DFT results

[r2SCAN+D3(BJ)] SrGa4 (space group I4/mmm): density of states N(E) averaged over approximately E_F ± 0.2 eV = 0.177 states/eV per atom
[r2SCAN] cubic AlTa3C (space group Pm-3m): density of states N(E) averaged over approximately E_F ± 0.2 eV = 1.270 states/eV per atom
[revPBE] cubic Li3Si (space group Pm-3m): density of states N(E) averaged over approximately E_F ± 0.2 eV = 0.518 states/eV per atom, average electron speed at the Fermi level = 6.459 10⁵ m/s
[PBE] rhombohedral NbVCB (space group R3m): density of states N(E) averaged over approximately E_F ± 0.2 eV = 0.488 states/eV per atom, average electron speed at the Fermi level = 3.626 10⁵ m/s
[PBE] LuAg2 (space group I4/mmm): density of states N(E) averaged over approximately E_F ± 0.2 eV = 0.377 states/eV per atom, average electron speed at the Fermi level = 6.392 10⁵ m/s
[LDA] trigonal Ta2W (space group P-3m1): density of states N(E) averaged over approximately E_F ± 0.2 eV = 0.899 states/eV per atom, average electron speed at the Fermi level = 4.998 10⁵ m/s
[PBE] cubic NiRuWTi (space group F-43m): density of states N(E) averaged over approximately E_F ± 0.2 eV = 1.156 states/eV per atom, average electron speed at the Fermi level = 2.129 10⁵ m/s
[PBE] AlB2-type MgB2 (space group P6/mmm): density of states N(E) averaged over approximately E_F ± 0.2 eV = 0.234 states/eV per atom, average electron speed at the Fermi level = 8.386 10⁵ m/s